Relaxed structures from a DFT study of these cases:
- an O vacancy with added 2 F near the interface of amorphous SiO2 on amorphous InGaZnO4
- an O vacancy near the interface of amorphous SiO2 on amorphous InGaZnO4

They can include metastable forms and reference structures, such as a clean host or a free molecule. Learned potentials proposed many of the starting structures, and made any amorphous part.

A periodic cell (F2Ga20In20O149Si35Zn20), relaxed in r2SCAN:
246
Lattice="11 0 0 0 11 0 0 0 26.3236" pbc="T T T"
O 6.86 4.539 0.011
O 4.731 10.289 0.037
Si 9.282 10.075 0.111
O 7.592 9.949 0.165
O 6.694 1.888 0.411
O 9.712 0.549 0.453
O 4.612 3.756 0.55
Zn 0.428 5.777 0.546
O 1.515 7.48 0.486
Zn 8.829 2.166 0.627
Ga 6.26 0.147 0.717
O 2.147 2.511 0.686
O 2.083 10.433 0.789
In 5.355 5.792 0.913
O 9.526 6.05 0.936
O 6.566 7.477 1.133
O 9.961 9.036 1.185
In 8.56 7.557 1.841
Ga 0.895 8.702 1.877
Zn 2.98 3.874 1.951
O 9.016 3.331 2.148
In 1.903 1.015 2.161
O 1.059 4.745 2.157
O 6.061 10.77 2.484
O 4.271 5.413 2.681
Zn 4.641 9.352 2.703
Ga 10.675 3.643 2.846
O 2.715 8.448 2.805
O 5.944 2.866 3.136
O 10.968 7.469 3.072
O 0.711 10.206 3.119
O 0.355 1.983 3.174
O 3.521 10.912 3.301
O 3.08 2.51 3.387
Zn 7.819 2.612 3.442
O 8.084 8.507 3.602
Ga 5.535 4.53 3.786
Zn 3.637 6.993 3.757
Zn 7.486 10.304 3.814
O 7.007 5.633 3.888
Zn 0.841 5.916 3.851
In 5.046 1.189 3.979
Ga 2.249 9.838 4.11
O 8.508 0.948 4.17
O 5.105 8.218 4.293
In 10.596 0.577 4.502
O 10.406 4.577 4.484
In 9.902 8.179 4.716
Zn 6.817 7.397 4.872
O 2.387 6.179 4.972
Ga 2.549 2.174 5.141
O 1.643 0.559 5.301
In 8.438 4.945 5.344
O 6.233 10.867 5.254
O 7.324 3.179 5.518
O 4.77 4.606 5.462
O 9.799 10.004 5.586
O 2.517 9.043 5.704
O 4.237 1.819 5.842
O 8.573 6.957 5.826
F 10.141 2.114 6.011
Zn 5.056 9.312 5.973
O 1.896 3.584 6.153
O 0.135 7.212 6.154
In 7.806 1.173 6.255
Ga 3.155 4.984 6.298
Zn 0.008 3.881 6.442
Ga 1.871 7.554 6.552
Ga 5.668 3.568 6.747
O 6.205 7.94 6.972
In 2.017 10.544 7.242
O 9.486 4.836 7.258
O 6.16 1.904 7.508
O 2.934 6.376 7.47
Ga 9.931 6.716 7.5
O 4.228 10.134 7.507
Zn 9.829 9.905 7.551
Ga 4.575 0.948 7.665
O 6.652 4.921 7.662
O 0.138 0.14 7.842
O 7.85 10.706 7.811
O 4.026 3.931 7.917
Ga 7.386 8.892 7.992
O 2.804 1.305 8.109
O 9.125 8.231 8.242
O 8.637 2.211 8.28
O 1.629 8.706 8.274
Zn 5.707 6.579 8.422
Ga 2.475 3.029 8.538
Zn 10.488 1.723 8.634
O 0.63 3.432 8.602
Ga 8 3.969 8.575
O 0.286 6.302 8.807
Ga 7.037 1.224 9.232
In 2.303 6.944 9.434
O 5.215 0.621 9.522
O 4.366 7.61 9.507
Ga 10.794 4.767 9.648
O 6.814 8.921 9.739
O 6.74 3.133 9.838
In 4.757 9.607 9.802
Zn 4.962 3.977 9.921
O 8.951 4.901 9.884
F 0.932 1.103 10.013
Zn 0.964 9.541 9.985
O 3.204 2.975 10.309
O 6.238 5.944 10.431
O 3.467 5.527 10.598
O 10.355 10.263 10.71
O 7.796 0.607 10.815
O 2.887 10.121 10.811
In 8.433 9.508 10.918
In 2.889 1.127 11.144
O 1.435 7.95 11.14
Ga 7.928 5.795 11.203
O 9.796 2.498 11.307
O 0.562 4.942 11.318
Ga 4.774 6.689 11.326
Zn 2.401 4.244 11.584
O 8.949 7.261 11.649
Ga 10.673 0.889 11.674
In 7.743 2.585 11.724
O 4.78 8.456 12.056
O 1.22 1.802 12.281
O 5.707 2.495 12.314
In 0.177 6.854 12.392
O 7.638 4.571 12.542
Zn 10.647 3.714 12.597
In 2.731 8.892 12.764
O 7.604 9.436 12.835
O 4.602 5.703 13.091
O 9.96 0.043 13.246
O 3.581 1.125 13.153
O 2.215 6.855 13.444
Si 5.118 1.529 13.519
O 2.487 4.183 13.519
Ga 5.778 9.192 13.523
O 5.948 0.123 13.591
Zn 7.948 0.207 13.587
O 10.221 5.452 13.624
Zn 8.519 7.855 13.565
O 10.409 8.386 13.652
O 1.382 10.137 13.714
In 6.028 4.191 13.886
Si 3.166 5.628 13.935
O 8.227 2.082 13.966
Si 10.834 9.902 14.054
In 1.926 2.136 14.191
O 10.838 2.774 14.274
O 6.629 7.75 14.414
O 4.095 9.217 14.518
O 5.16 2.52 14.775
Si 9.408 2.571 14.994
Si 9.733 5.423 15.166
O 8.654 6.651 15.383
O 8.971 4.046 15.533
O 6.353 5.293 15.532
O 3.466 5.656 15.522
Si 6.997 6.723 15.625
O 10.338 10.09 15.604
O 0.017 5.63 16.113
Si 4.069 9.704 16.079
O 9.639 1.572 16.243
O 2.089 2.075 16.155
O 5.385 10.622 16.258
O 2.761 10.542 16.511
O 7.893 10.717 16.499
Si 9.49 0.01 16.621
Si 3.606 5.109 17.042
O 4.404 3.726 17.1
O 6.662 7.383 17.06
O 4.243 8.475 17.104
Si 6.517 0.183 17.242
Si 2.504 0.988 17.239
O 6.35 1.787 17.399
O 2.093 4.948 17.627
Si 0.568 5.487 17.613
Si 5.268 7.498 17.883
Si 5.004 2.519 17.962
O 4.453 6.114 17.997
O 3.85 1.387 18.068
O 9.982 10.727 18.125
O 0.539 6.981 18.254
O 1.34 0.861 18.352
O 10.587 4.521 18.474
O 6.435 10.535 18.727
Si 10.917 0.669 19.058
O 10.074 2.039 19.258
O 5.734 8.072 19.336
O 5.405 3.087 19.435
O 2.574 8.107 19.578
Si 10.334 3.548 19.739
Si 1.137 7.361 19.693
Si 5.847 9.604 19.897
O 4.318 9.957 20.325
O 3.119 3.96 20.391
O 1.353 5.997 20.521
O 0.143 8.352 20.499
O 0.163 10.99 20.494
O 0.645 3.487 20.672
Si 4.699 3.833 20.663
O 9.103 4.09 20.674
Si 3.3 8.822 20.845
O 5.23 5.354 20.864
Si 1.778 4.544 21.052
O 6.709 9.778 21.246
Si 0.566 9.685 21.335
O 4.014 7.654 21.735
O 2.147 9.579 21.687
O 4.933 3.003 22.032
Si 4.987 6.406 22.063
Si 8.802 3.948 22.256
O 6.456 6.959 22.403
O 7.516 3.018 22.511
O 1.931 4.701 22.647
O 10.817 9.758 22.744
Si 6.734 10.356 22.774
O 6.056 0.822 22.879
O 8.872 8.017 22.862
Si 6.088 2.421 22.993
O 10.133 3.401 22.989
O 8.509 5.389 23.011
O 8.315 10.585 23.104
Si 7.818 6.862 23.22
O 4.362 5.572 23.336
Si 9.411 9.451 23.425
O 6.054 9.352 23.821
Si 2.905 5.054 23.869
O 5.768 2.887 24.517
Si 10.545 3.405 24.56
O 2.316 6.336 24.689
O 0.722 2.324 24.788
O 2.952 3.688 24.756
O 7.527 6.893 24.826
O 9.677 9.412 25.009
O 2.98 0.912 25.098
O 2.806 9.079 25.052
O 10.881 4.897 25.152
O 9.113 3.133 25.316
Si 2.232 2.359 25.396
In 8.677 5.232 25.605
In 6.13 8.442 25.616
Si 2.714 7.565 25.674
Si 3.132 10.467 25.873
Si 5.927 3.206 26.093
O 4.262 7.259 26.153

A periodic cell (F2Ga20In20O149Si35Zn20), relaxed in r2SCAN:
246
Lattice="11 0 0 0 11 0 0 0 26.3236" pbc="T T T"
O 6.882 4.561 0.009
O 7.699 9.921 0.126
O 4.864 10.322 0.06
O 6.713 1.898 0.36
Zn 8.996 2.022 0.529
O 1.562 7.515 0.517
O 4.662 3.76 0.596
Zn 0.455 5.822 0.57
O 2.155 2.539 0.755
Ga 6.475 0.163 0.859
In 5.434 5.815 0.939
O 2.224 10.449 0.87
O 9.559 6.125 0.976
O 6.642 7.508 1.167
O 10.067 9.135 1.17
In 8.634 7.693 1.848
Ga 0.924 8.754 1.877
F 8.189 0.636 2.025
Zn 3.048 3.904 1.967
O 9.178 3.239 2.069
In 1.966 1.031 2.223
O 1.104 4.782 2.2
O 5.94 10.708 2.551
O 4.355 5.399 2.712
Zn 4.564 9.359 2.699
Ga 10.752 3.639 2.859
O 2.73 8.443 2.854
O 10.984 7.531 3.099
Zn 7.965 2.334 3.221
O 0.745 10.263 3.154
O 6.106 2.807 3.262
O 0.5 2.038 3.362
O 3.472 10.948 3.435
O 3.188 2.572 3.464
O 8.177 8.62 3.668
Ga 5.602 4.482 3.816
Zn 3.709 6.972 3.776
Zn 7.473 10.408 3.811
O 7.036 5.632 3.916
Zn 0.839 5.959 3.862
In 5.036 1.2 4.038
Ga 2.238 9.797 4.162
O 5.131 8.227 4.32
O 8.621 0.949 4.502
O 10.402 4.536 4.518
In 10.675 0.591 4.625
Zn 6.852 7.43 4.846
In 9.95 8.202 4.792
O 2.418 6.17 4.96
Ga 2.549 2.228 5.178
In 8.425 4.921 5.339
O 6.21 10.915 5.315
O 1.681 0.621 5.463
O 4.785 4.603 5.477
O 7.266 3.224 5.781
O 8.586 6.958 5.841
O 2.588 9.042 5.753
O 10.488 9.887 5.803
O 4.226 1.866 5.942
Zn 5.056 9.328 6
O 0.174 7.031 6.12
F 10.347 2.017 6.349
O 1.909 3.601 6.299
Ga 3.182 5.025 6.298
In 7.724 1.216 6.405
Zn 10.995 3.921 6.415
Ga 1.869 7.549 6.548
Ga 5.653 3.593 6.815
O 6.215 7.968 6.987
O 9.454 4.811 7.294
In 1.96 10.527 7.283
O 2.989 6.415 7.474
Ga 9.956 6.677 7.502
O 4.231 10.158 7.587
O 8.1 10.57 7.623
Ga 4.462 0.979 7.676
O 6.07 1.86 7.698
Zn 9.98 9.898 7.682
O 6.569 4.975 7.784
O 4.015 3.948 7.94
Ga 7.483 8.86 7.951
O 1.546 8.665 8.222
O 2.723 1.285 8.272
O 9.193 8.167 8.299
O 8.516 2.235 8.379
Zn 5.657 6.646 8.411
O 0.269 0.067 8.48
Ga 2.42 3.073 8.491
Zn 10.347 1.722 8.614
Ga 7.966 4.031 8.607
O 0.567 3.316 8.749
O 0.336 6.211 8.777
Ga 6.79 1.438 9.445
In 2.27 6.984 9.43
O 4.34 7.63 9.519
O 5.014 0.691 9.745
Ga 10.768 4.741 9.671
O 6.818 9.035 9.676
In 4.739 9.606 9.775
Zn 4.888 4.147 9.881
O 8.934 4.911 9.94
O 6.665 3.27 9.953
Zn 0.913 9.643 10.001
O 3.158 3.059 10.279
O 6.227 6.038 10.497
O 3.438 5.585 10.614
O 7.689 0.675 10.847
O 2.816 10.117 10.759
In 8.355 9.601 10.947
O 10.306 10.316 10.87
In 3.138 1.129 10.973
O 1.367 8.002 11.121
Ga 7.902 5.822 11.248
O 0.525 4.978 11.337
O 9.773 2.487 11.378
Ga 4.743 6.728 11.367
Zn 2.358 4.273 11.557
O 8.935 7.285 11.684
In 7.74 2.625 11.834
Ga 10.576 0.874 11.857
O 1.265 1.601 11.964
O 4.742 8.499 12.062
O 5.705 2.49 12.36
In 0.135 6.899 12.382
Zn 10.553 3.821 12.596
O 7.623 4.609 12.612
In 2.679 8.938 12.745
O 7.57 9.464 12.875
O 3.588 1.097 13.059
O 4.553 5.705 13.104
O 9.904 0.043 13.426
O 2.177 6.863 13.415
Si 5.091 1.521 13.542
O 2.432 4.165 13.486
Zn 8.495 7.87 13.579
Ga 5.739 9.182 13.551
O 5.912 0.118 13.666
O 10.225 5.481 13.651
O 10.392 8.383 13.713
Zn 7.888 0.18 13.798
O 1.349 10.169 13.768
In 5.95 4.201 13.906
Si 3.1 5.618 13.925
In 1.893 2.026 13.995
O 8.203 2.084 14.014
O 10.835 2.67 14.123
Si 10.819 9.879 14.16
O 6.612 7.724 14.411
O 4.056 9.199 14.522
O 5.073 2.519 14.787
Si 9.454 2.538 14.975
Si 9.747 5.439 15.196
O 8.637 6.633 15.411
O 9.076 4.013 15.539
O 3.407 5.646 15.511
O 6.35 5.268 15.553
Si 6.981 6.706 15.636
O 10.355 10.017 15.722
O 2.075 2.002 15.975
O 0.026 5.671 16.138
Si 4.035 9.674 16.091
O 9.716 1.541 16.214
O 5.364 10.575 16.273
O 7.88 10.765 16.44
O 2.722 10.501 16.509
Si 9.486 0.003 16.659
Si 3.579 5.104 17.034
Si 2.446 0.988 17.143
O 4.384 3.728 17.066
O 6.638 7.383 17.058
O 4.209 8.443 17.108
Si 6.495 0.172 17.236
O 6.297 1.77 17.382
O 2.079 4.919 17.641
Si 0.568 5.495 17.641
Si 4.948 2.51 17.936
Si 5.248 7.487 17.894
O 3.77 1.401 18.001
O 4.438 6.099 17.989
O 1.242 0.911 18.22
O 9.886 10.762 18.193
O 0.573 6.987 18.276
O 10.57 4.543 18.496
O 6.464 10.517 18.715
Si 10.895 0.702 19.058
O 10.062 2.068 19.295
O 5.73 8.072 19.335
O 5.348 3.066 19.409
O 2.605 8.116 19.588
Si 1.171 7.37 19.714
Si 10.327 3.578 19.773
Si 5.87 9.602 19.905
O 4.343 9.966 20.333
O 0.248 0.017 20.467
O 3.11 3.938 20.454
O 0.17 8.377 20.487
O 1.387 6.015 20.557
O 0.643 3.518 20.693
Si 4.698 3.813 20.67
O 9.104 4.115 20.712
O 5.222 5.339 20.846
Si 3.329 8.828 20.861
Si 1.782 4.556 21.105
O 6.737 9.793 21.245
Si 0.597 9.704 21.328
O 4.039 7.652 21.736
O 2.171 9.582 21.702
O 4.993 2.972 22.014
Si 4.998 6.39 22.056
Si 8.828 3.933 22.3
O 6.473 6.919 22.384
O 7.573 2.958 22.532
O 1.926 4.713 22.702
O 10.807 9.765 22.712
O 8.884 7.95 22.761
Si 6.743 10.327 22.799
O 6.088 0.803 22.932
Si 6.125 2.406 23.013
O 10.187 3.426 23.009
O 8.498 5.35 23.067
Si 7.823 6.835 23.221
O 8.322 10.507 23.164
O 4.373 5.559 23.326
Si 9.425 9.353 23.391
O 6.03 9.297 23.792
Si 2.924 5.079 23.907
O 5.776 2.945 24.502
Si 10.595 3.455 24.583
O 2.374 6.389 24.711
O 0.78 2.384 24.82
O 2.987 3.736 24.828
O 7.546 6.919 24.826
O 9.695 9.144 24.963
O 2.888 9.122 25.108
O 3.047 0.957 25.179
O 10.927 4.95 25.178
O 9.159 3.194 25.332
Si 2.274 2.394 25.456
In 6.173 8.499 25.645
In 8.707 5.272 25.656
Si 2.774 7.602 25.714
Si 3.262 10.502 25.934
Si 5.957 3.213 26.09
O 4.309 7.281 26.219
O 9.929 0.514 26.252
Si 9.393 10.041 26.287

A periodic cell (F2Ga20In20O149Si35Zn20, charge +1, net moment 1 μB), relaxed in r2SCAN:
246
Lattice="11 0 0 0 11 0 0 0 26.3236" pbc="T T T"
O 7.723 9.922 0.1
O 4.864 10.311 0.073
O 6.738 1.898 0.351
Zn 9.004 2.027 0.502
Zn 0.469 5.825 0.544
O 1.581 7.508 0.495
O 4.683 3.751 0.589
O 2.16 2.531 0.745
Ga 6.494 0.159 0.84
In 5.451 5.815 0.914
O 2.213 10.43 0.856
O 9.572 6.124 0.964
O 10.092 9.137 1.133
O 6.647 7.518 1.153
In 8.647 7.71 1.805
Ga 0.944 8.774 1.829
Zn 3.067 3.901 1.936
F 8.211 0.625 2.018
O 9.209 3.23 2.053
In 1.969 1.027 2.205
O 1.125 4.784 2.18
O 5.952 10.723 2.538
O 4.369 5.404 2.69
Zn 4.58 9.369 2.657
Ga 10.777 3.641 2.841
O 2.756 8.445 2.823
O 0.014 7.553 3.075
O 0.756 10.273 3.143
Zn 7.987 2.328 3.189
O 6.136 2.812 3.276
O 0.543 2.059 3.388
O 3.221 2.583 3.448
O 3.475 10.955 3.42
O 8.194 8.63 3.638
Zn 3.732 6.977 3.746
Ga 5.609 4.49 3.792
Zn 0.864 5.974 3.814
Zn 7.489 10.419 3.79
O 7.047 5.635 3.888
In 5.04 1.208 4.013
Ga 2.254 9.779 4.126
O 5.146 8.239 4.3
O 8.633 0.959 4.497
O 10.418 4.546 4.5
In 10.688 0.597 4.617
Zn 6.87 7.442 4.791
In 9.966 8.209 4.759
O 2.429 6.188 4.938
Ga 2.546 2.244 5.143
In 8.441 4.926 5.294
O 6.216 10.93 5.304
O 1.682 0.648 5.474
O 4.802 4.624 5.46
O 2.597 9.056 5.734
O 7.287 3.244 5.816
O 8.593 6.963 5.815
O 10.486 9.892 5.791
O 4.23 1.889 5.93
Zn 5.065 9.337 5.975
O 0.179 7.038 6.1
O 1.916 3.611 6.292
Ga 3.192 5.04 6.269
In 7.714 1.218 6.389
F 10.329 2.032 6.361
Zn 10.996 3.937 6.385
Ga 1.879 7.553 6.51
Ga 5.651 3.596 6.793
O 6.219 7.99 6.982
O 9.441 4.818 7.28
In 1.965 10.534 7.262
O 3.008 6.432 7.45
Ga 9.947 6.691 7.469
Ga 4.464 0.997 7.637
O 4.24 10.176 7.572
O 8.102 10.598 7.641
O 6.07 1.872 7.708
Zn 9.982 9.905 7.665
O 6.528 4.96 7.833
O 4.01 3.958 7.912
Ga 7.487 8.88 7.945
O 1.546 8.674 8.2
O 2.737 1.288 8.3
O 9.19 8.176 8.284
O 8.501 2.242 8.422
Ga 2.412 3.091 8.443
Zn 5.634 6.67 8.363
O 0.276 0.078 8.466
Zn 10.347 1.732 8.568
Ga 7.977 4.045 8.575
O 0.562 3.324 8.725
O 0.329 6.223 8.753
In 2.261 6.996 9.396
Ga 6.801 1.444 9.452
O 4.337 7.654 9.5
Ga 10.77 4.75 9.645
O 6.817 9.061 9.672
In 4.739 9.629 9.744
O 5.029 0.701 9.774
Zn 4.886 4.188 9.806
O 8.932 4.916 9.925
O 6.637 3.262 10.012
Zn 0.897 9.636 9.964
O 3.154 3.085 10.247
O 6.23 6.068 10.482
O 3.439 5.607 10.579
O 2.805 10.112 10.73
In 3.082 1.131 10.847
O 10.28 10.312 10.828
O 7.667 0.707 10.916
In 8.34 9.596 10.954
O 1.369 8.012 11.105
Ga 7.915 5.88 11.191
O 0.531 4.996 11.31
Ga 4.734 6.768 11.31
O 9.807 2.52 11.357
Zn 2.371 4.293 11.524
O 8.937 7.332 11.666
Ga 10.551 0.871 11.793
In 7.797 2.679 11.813
O 1.249 1.575 11.908
O 4.739 8.512 12.058
In 0.142 6.909 12.36
O 5.728 2.602 12.503
Zn 10.605 3.838 12.589
O 7.667 4.666 12.572
In 2.672 8.951 12.718
O 7.554 9.465 12.895
O 3.589 1.109 12.969
O 4.536 5.73 13.068
O 9.909 0.06 13.385
O 2.169 6.868 13.408
Si 5.057 1.466 13.502
O 2.425 4.157 13.451
O 10.238 5.497 13.634
Zn 8.517 7.881 13.584
Ga 5.735 9.146 13.557
O 5.904 0.124 13.681
O 10.413 8.406 13.684
Zn 7.902 0.195 13.758
In 6.011 4.39 13.829
O 1.36 10.217 13.755
In 1.839 1.955 13.923
Si 3.083 5.61 13.9
O 8.2 2.102 13.976
O 10.838 2.675 14.12
Si 10.826 9.904 14.134
O 6.62 7.691 14.414
O 4.052 9.197 14.513
O 5.094 2.612 14.674
Si 9.442 2.549 14.954
Si 9.775 5.444 15.184
O 8.671 6.647 15.409
O 9.071 4.028 15.505
O 3.439 5.614 15.476
O 6.392 5.259 15.572
Si 7.02 6.708 15.659
O 10.353 10.038 15.689
O 2.298 1.939 15.854
O 0.06 5.64 16.119
Si 4.031 9.631 16.098
O 9.683 1.546 16.189
O 5.349 10.555 16.266
O 7.871 10.745 16.422
Si 9.475 0.005 16.639
O 2.719 10.44 16.556
O 4.416 3.672 16.989
Si 3.606 5.061 16.997
Si 2.477 0.964 17.106
O 6.671 7.369 17.079
O 4.231 8.381 17.08
Si 6.491 0.139 17.23
O 6.28 1.741 17.347
O 2.11 4.867 17.602
Si 0.603 5.464 17.625
Si 4.95 2.487 17.938
Si 5.264 7.445 17.899
O 3.764 1.387 18.018
O 4.478 6.038 17.959
O 1.19 1.003 18.075
O 0.624 6.958 18.246
O 9.888 10.765 18.166
O 10.598 4.52 18.477
O 6.46 10.489 18.705
Si 10.911 0.72 19.004
O 10.056 2.061 19.291
O 5.726 8.045 19.335
O 5.355 3.084 19.383
O 2.631 8.079 19.587
Si 1.185 7.353 19.698
Si 10.341 3.57 19.766
Si 5.869 9.578 19.905
O 4.344 9.946 20.326
O 0.363 0.016 20.37
O 3.124 3.959 20.424
O 0.179 8.38 20.435
O 1.365 6.002 20.556
O 0.664 3.495 20.676
Si 4.709 3.826 20.657
O 9.123 4.122 20.698
O 5.246 5.344 20.837
Si 3.338 8.803 20.865
Si 1.79 4.546 21.094
O 6.742 9.777 21.237
Si 0.615 9.708 21.274
O 4.053 7.639 21.746
O 2.173 9.548 21.698
O 4.999 2.975 21.993
Si 5.02 6.382 22.059
Si 8.84 3.938 22.286
O 6.491 6.921 22.385
O 7.578 2.97 22.514
O 10.779 9.822 22.624
O 1.948 4.691 22.689
O 8.902 7.963 22.738
Si 6.735 10.329 22.787
O 6.085 0.807 22.896
Si 6.133 2.408 22.992
O 10.199 3.424 22.989
O 8.52 5.357 23.056
Si 7.849 6.844 23.21
O 8.309 10.513 23.162
O 4.396 5.54 23.321
Si 9.433 9.376 23.352
O 6.01 9.309 23.782
Si 2.942 5.065 23.896
O 5.785 2.931 24.488
Si 10.608 3.452 24.563
O 2.388 6.38 24.687
O 0.791 2.379 24.803
O 3.001 3.728 24.825
O 7.579 6.935 24.816
O 9.74 9.176 24.921
O 2.9 9.115 25.091
O 3.055 0.946 25.177
O 10.942 4.947 25.16
O 9.169 3.196 25.309
Si 2.282 2.385 25.444
In 8.726 5.273 25.637
In 6.183 8.498 25.623
Si 2.789 7.592 25.688
Si 3.266 10.489 25.924
Si 5.974 3.208 26.072
O 9.954 0.525 26.245
O 4.326 7.272 26.191
O 6.895 4.562 26.306
Si 9.418 10.052 26.253

A periodic cell (F2Ga20In20O149Si35Zn20, charge +1, net moment 1 μB), relaxed in r2SCAN:
246
Lattice="11 0 0 0 11 0 0 0 26.3236" pbc="T T T"
O 7.713 9.943 0.112
O 4.853 10.325 0.091
O 6.734 1.918 0.366
Zn 9.001 2.041 0.516
O 1.574 7.523 0.506
O 4.678 3.768 0.605
Zn 0.464 5.841 0.558
Ga 6.485 0.178 0.848
O 2.152 2.552 0.757
In 5.447 5.833 0.925
O 2.199 10.447 0.865
O 9.567 6.136 0.98
O 10.082 9.151 1.146
O 6.65 7.531 1.165
In 8.647 7.72 1.831
Ga 0.936 8.791 1.841
Zn 3.062 3.921 1.948
F 8.212 0.641 2.035
O 9.208 3.243 2.066
In 1.956 1.046 2.212
O 1.122 4.805 2.199
O 5.945 10.753 2.547
O 4.361 5.428 2.702
Zn 4.567 9.398 2.651
O 2.736 8.469 2.832
Ga 10.774 3.662 2.856
O 0 7.569 3.088
Zn 7.985 2.344 3.204
O 0.742 10.295 3.156
O 6.138 2.843 3.29
O 0.545 2.082 3.409
O 3.467 10.98 3.419
O 3.223 2.604 3.459
Zn 3.722 7.005 3.748
O 8.192 8.654 3.659
Ga 5.604 4.519 3.804
Zn 0.851 5.995 3.838
Zn 7.481 10.444 3.795
O 7.039 5.667 3.904
In 5.028 1.242 4.015
Ga 2.246 9.81 4.134
O 5.135 8.271 4.283
O 8.629 0.98 4.517
O 10.404 4.567 4.51
In 10.684 0.617 4.634
Zn 6.864 7.476 4.801
In 9.97 8.234 4.779
O 2.425 6.216 4.958
Ga 2.534 2.265 5.152
In 8.43 4.943 5.303
O 6.202 10.966 5.301
O 1.686 0.66 5.481
O 4.797 4.647 5.472
O 2.607 9.085 5.736
O 7.276 3.265 5.842
O 8.608 6.979 5.829
O 10.489 9.914 5.816
O 4.222 1.921 5.95
Zn 5.052 9.39 5.952
O 0.204 7.061 6.115
O 1.89 3.643 6.265
Ga 3.176 5.038 6.271
In 7.706 1.228 6.409
F 10.343 2.039 6.377
Zn 10.98 3.948 6.396
Ga 1.915 7.571 6.512
Ga 5.623 3.588 6.8
O 6.199 8.009 6.922
O 9.426 4.829 7.289
In 1.951 10.548 7.274
O 3.158 6.495 7.429
Ga 9.953 6.699 7.466
O 4.232 10.186 7.58
O 8.055 10.573 7.643
Ga 4.45 1.004 7.659
O 6.055 1.878 7.722
Zn 9.942 9.921 7.682
O 3.966 3.986 7.921
O 6.444 4.964 7.878
Ga 7.461 8.835 7.964
Zn 5.322 6.672 8.086
O 1.565 8.67 8.198
O 2.726 1.3 8.324
O 9.185 8.17 8.295
O 8.498 2.244 8.405
O 0.262 0.071 8.481
Ga 2.42 3.102 8.516
Zn 10.346 1.74 8.59
Ga 7.942 4.054 8.586
O 0.366 6.198 8.72
O 0.567 3.324 8.754
In 2.252 7.019 9.41
Ga 6.804 1.432 9.454
O 4.348 7.651 9.509
Ga 10.758 4.76 9.648
O 6.811 9.037 9.69
O 5.028 0.697 9.784
Zn 4.954 4.263 9.822
In 4.743 9.627 9.763
O 8.92 4.936 9.917
O 6.669 3.242 10.02
Zn 0.895 9.656 9.982
O 3.201 3.101 10.288
O 3.38 5.647 10.599
O 6.17 5.93 10.616
O 2.803 10.118 10.741
O 10.272 10.311 10.846
O 7.662 0.686 10.914
In 3.096 1.139 10.877
In 8.335 9.584 10.97
O 1.344 8.027 11.114
Ga 7.895 5.848 11.221
O 0.506 5.001 11.318
Ga 4.713 6.769 11.324
O 9.8 2.507 11.358
Zn 2.356 4.304 11.538
O 8.908 7.315 11.682
Ga 10.553 0.868 11.814
In 7.791 2.642 11.833
O 1.251 1.577 11.919
O 4.726 8.517 12.066
In 0.131 6.912 12.375
O 5.72 2.597 12.513
Zn 10.562 3.848 12.593
O 7.717 4.624 12.612
In 2.66 8.952 12.731
O 7.544 9.462 12.912
O 3.58 1.113 13
O 4.509 5.73 13.093
O 9.902 0.057 13.403
O 2.15 6.874 13.423
Si 5.052 1.468 13.523
O 2.399 4.164 13.468
Zn 8.5 7.871 13.597
Ga 5.724 9.145 13.568
O 5.896 0.124 13.696
O 10.238 5.501 13.655
O 10.393 8.403 13.696
Zn 7.896 0.176 13.806
In 6.01 4.4 13.815
O 1.349 10.205 13.769
In 1.832 1.987 13.935
Si 3.06 5.615 13.922
O 8.189 2.084 14.001
O 10.82 2.677 14.117
Si 10.815 9.898 14.149
O 6.604 7.687 14.425
O 4.044 9.197 14.525
O 5.097 2.623 14.686
Si 9.434 2.545 14.966
Si 9.765 5.443 15.2
O 8.655 6.641 15.422
O 9.065 4.024 15.52
O 3.406 5.623 15.5
O 6.373 5.254 15.573
Si 7.004 6.701 15.669
O 10.342 10.031 15.706
O 2.275 1.947 15.87
O 0.047 5.644 16.138
Si 4.023 9.635 16.108
O 9.691 1.546 16.201
O 5.341 10.559 16.277
O 7.864 10.758 16.425
O 2.711 10.446 16.563
Si 9.471 0.007 16.652
O 4.398 3.678 17.003
Si 3.587 5.066 17.017
Si 2.464 0.968 17.117
O 6.657 7.361 17.09
O 4.222 8.387 17.093
Si 6.483 0.146 17.239
O 6.267 1.748 17.358
O 2.093 4.87 17.63
Si 0.588 5.471 17.644
Si 4.936 2.493 17.949
Si 5.252 7.448 17.912
O 3.752 1.391 18.028
O 4.461 6.044 17.977
O 1.181 0.998 18.092
O 9.874 10.77 18.182
O 0.61 6.966 18.262
O 10.581 4.53 18.495
O 6.458 10.494 18.712
Si 10.898 0.723 19.019
O 10.047 2.067 19.304
O 5.72 8.052 19.346
O 5.342 3.089 19.395
O 2.62 8.088 19.597
Si 1.175 7.361 19.712
Si 10.33 3.576 19.782
Si 5.862 9.586 19.913
O 4.337 9.955 20.329
O 0.345 0.024 20.389
O 3.115 3.966 20.442
O 0.171 8.389 20.453
O 1.357 6.011 20.57
O 0.653 3.504 20.691
Si 4.7 3.833 20.669
O 9.111 4.127 20.714
O 5.239 5.353 20.846
Si 3.33 8.813 20.872
Si 1.78 4.555 21.109
O 6.731 9.787 21.247
Si 0.608 9.716 21.29
O 2.168 9.561 21.707
O 4.047 7.65 21.753
O 4.993 2.985 22.006
Si 5.013 6.393 22.067
Si 8.832 3.948 22.303
O 6.484 6.931 22.393
O 7.571 2.979 22.535
O 10.778 9.826 22.645
O 1.938 4.703 22.704
O 8.895 7.973 22.749
Si 6.729 10.339 22.797
O 6.077 0.817 22.91
Si 6.125 2.418 23.007
O 10.193 3.437 23.005
O 8.512 5.369 23.07
Si 7.841 6.855 23.22
O 8.304 10.525 23.167
O 4.389 5.552 23.329
Si 9.426 9.386 23.365
O 6.007 9.32 23.795
Si 2.936 5.079 23.907
O 5.774 2.941 24.503
Si 10.603 3.469 24.578
O 2.385 6.395 24.699
O 0.786 2.394 24.816
O 2.996 3.744 24.838
O 7.571 6.948 24.826
O 9.725 9.187 24.935
O 2.893 9.13 25.103
O 3.049 0.963 25.191
O 10.937 4.963 25.174
O 9.164 3.213 25.325
Si 2.276 2.402 25.456
In 8.72 5.29 25.65
In 6.182 8.512 25.637
Si 2.783 7.608 25.701
Si 3.256 10.505 25.936
Si 5.967 3.225 26.085
O 4.321 7.291 26.207
O 9.948 0.538 26.256
O 6.888 4.579 26.315
Si 9.409 10.066 26.266
